Simulation summary

Crystal  Space group  Case  Method  Calculated band gap [eV]
rhombohedral TaWMo4Al2  R-3m  (11-20) face, d_slab = 8.9 Å  HSE06  0.00
monoclinic Sc4Co5RhSn4  Pm  -  HSE06  0.00
Mg2Pd3Sn2  R3m  -  PBEsol  0.00
rhombohedral CaZnAsH  R-3m  (11-20) face, d_slab = 10.2 Å  mBEEF  1.57
MgZn3O4  -  (100) film, about 11 Å thick  HSE12  3.26
CoAuCuSn3  P-3m1  -  OFR2  0.00
rhombohedral ordered InP0.75As0.25  R3m  -  HSE06  1.01
cubic BaPo  Fm-3m  (110) face, d_slab = 5.0 Å  sX-LDA  2.25
rhombohedral Cu4C4N4SeS3  R3m  -  GW (G0W0 from PBEsol)  3.01
trigonal Sn3SeTe2  P-3m1  (11-20) face, d_slab = 8.7 Å  N12-SX  1.12
monoclinic Ga2Al2NP3  Cm  (010) face, d_slab = 7.3 Å  r2SCAN  1.92
tetragonal ScHf4Zn5  P4/mmm  (101) face, d_slab = 9.6 Å  HSE06  0.00